First-principles data

At the PBE level, the H<sub>3</sub>C-Si(O)(O)-Si-OH dimer structure at ε = +1% shows a strain and steric energy of 0.88 eV per dimer and an E<sub>ion</sub> of 3.97 eV.

At the PBE level, the Si–Si(NH) dimer bearing HS– (left) and –OCH<sub>3</sub> (right) groups and subjected to −1% strain shows a strain and steric energy of 1.01 eV per dimer and an E<sub>ion</sub> of 3.89 eV.

According to PBE, the NH-bridged silicon dimer functionalized with NC (left) and OH (right) has a strain and steric energy of 0.10 eV per dimer.

At the PBE level, the H–Si–S–Si–OCH<sub>3</sub> dimer configuration shows a strain and steric energy of 0.17 eV per dimer.

At the PBE level, the HO–Si–S–Si–NH<sub>2</sub> surface dimer shows a strain and steric energy of 0.15 eV per dimer.

According to PBE, F–Si(O)(O)–O–Si–SH dimers at −1.5% strain has a strain and steric energy of 0.57 eV per dimer.

At the PBE level, the Br-Si-NH-Si(O)-OCH<sub>3</sub> dimer configuration with an applied strain of −1.9% shows a strain and steric energy of 1.07 eV per dimer and an E<sub>ion</sub> of 4.05 eV.

At the PBE level, H3C–Si(NH)–Si–Cl dimers at +1.5% strain shows a strain and steric energy of 1.12 eV per dimer.

At the PBE level, a surface with F–Si(O)(O)–O–Si–Br dimers subjected to +0.5% strain shows a strain and steric energy of 0.48 eV per dimer.

According to PBE, the +0.5%-strained HO–Si(NH)–O–Si–F dimer structure has a strain and steric energy of 0.53 eV per dimer and an E<sub>ion</sub> of 4.44 eV.

At the PBE level, a surface with Cl–Si(O)–Si–F dimers under +1.2% strain shows a strain and steric energy of 1.07 eV per dimer and an E<sub>ion</sub> of 5.91 eV.

At the PBE level, the H–Si–Si(O)–OH surface dimer under +1.5% strain shows a strain and steric energy of 0.67 eV per dimer and an E<sub>ion</sub> of 5.08 eV.

According to PBE, the +1% strained, functionalized Si surface made up of Cl-Si-Si-PH<sub>2</sub> dimers has a strain and steric energy of -0.02 eV per dimer.

At the PBE level, H–Si–Si–CH3 dimers shows a strain and steric energy of 0.09 eV per dimer and an E<sub>ion</sub> of 4.11 eV.

At the PBE level, H3CO–Si(O)(O)–O–Si–F dimers shows a strain and steric energy of 0.21 eV per dimer and an E<sub>ion</sub> of 4.72 eV.

At the PBE level, a −1% strained surface of H<sub>3</sub>CO–Si–NH–Si–NH<sub>2</sub> dimers shows a strain and steric energy of 0.16 eV per dimer and an E<sub>ion</sub> of 3.46 eV.